Compound; Functional; Ga-Cl distance to the leaving ligand in the reactant [Å]; Total Wiberg-Mayer bond order to the leaving ligand; Relaxed force constant of the bond that breaks [N/m]; Bader charge on the leaving ligand in the reactant [e]; Electronic dissociation energy to unrelaxed fragments [kJ/mol]
the gas-phase reaction GaCl2(NEt2) → GaCl(NEt2) + Cl; PBE0-D3(BJ); 2.120; 0.97; 250; -0.58; 429
gas-phase reaction Ga(CF3)Cl2 → Ga(CF3)Cl + Cl; PBE0-D3(BJ); 2.107; 1.02; 264; -0.55; 416